First-principles data

PdAgZnAl (space group F$\bar{4}$3m), lattice fixed to that of PdAgZnIn / hybrid DFT (HSE06) / C$_{44}$: 37.20 GPa / polycrystalline Poisson's ratio ν (Hill average): 0.351
Ti$_{2}$PtS$_{6}$ (space group P$\bar{3}$m1), lattice fixed to that of Hf$_{2}$PtS$_{6}$ / r2SCAN+D3(BJ) (remark: doubtful: a control may not isolate what it is meant to, or may not be quite as described) / C$_{44}$: 10.72 GPa
Ni$_{5}$CuSi$_{4}$ (space group P4/mmm) / MACE-MPA-0 (machine-learned potential) / C$_{44}$: 67.54 GPa / polycrystalline Poisson's ratio ν (Hill average): 0.393
Ti$_{5}$Cu$_{3}$Al$_{2}$ (space group P3m1) / PET-OMat-S (machine-learned potential) / C$_{44}$: 37.90 GPa / polycrystalline Poisson's ratio ν (Hill average): 0.396 / speed of sound (longitudinal, polycrystalline): 4.952 km s⁻¹ / speed of sound (shear waves, polycrystal): 2.058 km s⁻¹ / θ$_{D}$ from elastic constants: 278.7 K
CeLi2Au3 (space group P4/mmm) / SevenNet-l3i5 (machine-learned potential) / C$_{44}$: 29.57 GPa / polycrystalline Poisson's ratio ν (Hill average): 0.370
Ir$_{3}$Co$_{4}$ (space group R3m) / PET-OMat-S (machine-learned potential) / C$_{44}$: 110.0 GPa / polycrystalline Poisson's ratio ν (Hill average): 0.255 / speed of sound (longitudinal, polycrystalline): 5.197 km s⁻¹ / speed of sound (shear waves, polycrystal): 2.980 km s⁻¹ / θ$_{D}$ from elastic constants: 421.9 K
CoNi5Al2 (space group I4/mmm) / EAM (force field) / C$_{44}$: 64.32 GPa / polycrystalline Poisson's ratio ν (Hill average): 0.337 / speed of sound (longitudinal, polycrystalline): 4.991 km s⁻¹ / speed of sound (shear waves, polycrystal): 2.474 km s⁻¹ / θ$_{D}$ from elastic constants: 359.4 K
ScZr$_{4}$TiGe$_{4}$ (space group P4/m), lattice fixed to that of ScZr$_{4}$TiSi$_{4}$ / PET-OMat-S (machine-learned potential) / C$_{44}$: 106.2 GPa / polycrystalline Poisson's ratio ν (Hill average): 0.269 / speed of sound (longitudinal, polycrystalline): 5.909 km s⁻¹ / speed of sound (shear waves, polycrystal): 3.323 km s⁻¹ / θ$_{D}$ from elastic constants: 417.8 K
RuIr$_{6}$Ni (space group P4/mmm) / SevenNet-0 (machine-learned potential) / C$_{44}$: 95.66 GPa / polycrystalline Poisson's ratio ν (Hill average): 0.400 / speed of sound (longitudinal, polycrystalline): 4.662 km s⁻¹ / speed of sound (shear waves, polycrystal): 1.903 km s⁻¹ / θ$_{D}$ from elastic constants: 265.6 K
AlSiSb (space group P$\bar{3}$m1) / MACE-MPA-0 (machine-learned potential) / C$_{44}$: 18.37 GPa / polycrystalline Poisson's ratio ν (Hill average): 0.338 / Vickers hardness H$_{V}$ from an empirical formula: 3.136 GPa / speed of sound (longitudinal, polycrystalline): 4.805 km s⁻¹ / speed of sound (shear waves, polycrystal): 2.378 km s⁻¹ / θ$_{D}$ from elastic constants: 266.0 K
V$_{2}$WAl (space group P4$_{2}$/mmc) / PET-OMat-S (machine-learned potential) / C$_{44}$: 59.39 GPa / polycrystalline Poisson's ratio ν (Hill average): 0.311 / speed of sound (longitudinal, polycrystalline): 5.606 km s⁻¹ / speed of sound (shear waves, polycrystal): 2.935 km s⁻¹ / θ$_{D}$ from elastic constants: 400.5 K
RuGaCl6 (space group R-3) / DFT (r2SCAN) / C$_{44}$: 38.10 GPa / largest local spin magnetic moment μ$_{spin}$: 0.754 μ_B / polycrystalline Poisson's ratio ν (Hill average): 0.229 / speed of sound (longitudinal, polycrystalline): 4.728 km s⁻¹ / speed of sound (shear waves, polycrystal): 2.803 km s⁻¹ / θ$_{D}$ from elastic constants: 335.8 K